First-principles data

rhombohedral ordered Ge₀.₄Sn₀.₆ (#166) | optB88-vdW (remark: doubtful) | electronic density of states near the Fermi level (within about 0.2 eV) 0.093 states/eV per atom
hexagonal Au3 Ni3 Sn2 (#187) | AM05 | electronic density of states near the Fermi level (within about 0.2 eV) 0.583 states/eV per atom